| Crystal | Symmetry | System | Method | Remark | Result |
|---|---|---|---|---|---|
| wurtzite CoO(0001) with 5.7 bridging OH per nm² (a model of cobalt's native oxide) | - | full inhibitor layer of aniline (bound by aniline + OH* → C6H6N* + H2O), 1.40 nm² cell, 3.6 molecules per nm² | HSE06-D3(BJ)//r2SCAN+rVV10 | r2SCAN+rVV10 missed its lab check on layers' densities and losses | mean reaction energy per molecule -0.03 eV |
| additional sodium atom in the amorphous SrTiO3 matrix | - | +1 charge state, average over supercells | RPA on r2SCAN's orbitals | not checked against measurements; a learned potential made the glass; from 1 of 2 cells | change from r2SCAN in the barrier to migrate 10 Å from its lowest site 0.03 eV |
| amorphous In-Ga-Zn oxide (In:Ga:Zn = 2:3:1) | - | Ga atom (neighbours O at 1.82, 1.84, 1.86 and 1.89 Å; nearest metal Zn at 2.87 Å; 2.94 Å from the defect) at interstitial H (charge +1; as a hydroxyl; nearest metals Ga at 2.4 Å, Ga at 2.7 Å, In at 2.7 Å, Zn at 2.8 Å and Ga at 2.9 Å) | r2SCAN ΔSCF | not checked against measurements; a learned potential made the glass; without the cell's charged background, about 0.2 eV higher per unit of positive charge | core-level Ga 2p binding-energy shift (relative to its element's mean in the defect-free film) -0.05 eV |
| ZnInGaO4 (IGZO) | R3m | Bi_In defect | hybrid DFT (HSE06) | a further charge may be stable | highest stable charge 2 e; lowest stable charge 0.00 e |
| the reaction cyclo[C(CHCH)CHCHCHCH]* → cyclo[C(CCH)CHCHCHCH]* + H* on Al/Co-terminated CoAl(110) | - | - | rev-vdW-DF2 | - | C-H distance in the transition state (breaking bond) 1.54 Å; magnitude of the transition state's imaginary frequency (rigid slab) 840 cm-1; net Bader charge on the adsorbate in the transition state -1.74 e; zero-point correction to the forward barrier -0.15 eV |
| substrate-free ZrO2 film 6 cation layers thick, cut parallel to the (010) plane of the monoclinic P21/c crystal | - | HF uptake: 1 per 27 Å² per face | one-shot HSE06 on r2SCAN+rVV10 orbitals and geometries | not checked against measurements | surface energy (mean of both faces, relative to the crystal and free HF at 0 K) 0.3 J/m2; energy relative to the bulk monoclinic (P21/c) phase and free HF at 0 K 79.6 meV per cation; energy change from the bare film (per HF taken up, negative if favorable) -1.689 eV |
| gas-phase reaction Al(CH2CHCH2)(C2H5)2 → AlH(CH2CHCH2)(C2H5) + C2H4 | - | - | PBE0-D3(BJ) | the same calculation in ωB97M-V missed its lab check | reaction enthalpy at 298 K 132.1 kJ/mol; reaction entropy at 298 K and 1 bar 152 J/(mol K) |
| D022 Al3Hf | I4/mmm | relaxed using the r2SCAN functional | PBEsol + Boltzmann transport with a constant mean free path | the same calculation in r2SCAN missed its lab check; a component's sign depends on the scattering that is assumed | ordinary weak-field Hall coefficient at 295 K (negative if electron-like) (field along a) 2.26 ×10⁻¹⁰ m³/C; ordinary weak-field Hall coefficient at 295 K (negative if electron-like) (field along c) 2.67 ×10⁻¹⁰ m³/C; ordinary weak-field Hall coefficient at 295 K (negative if electron-like) (averaged over directions) 2.40 ×10⁻¹⁰ m³/C |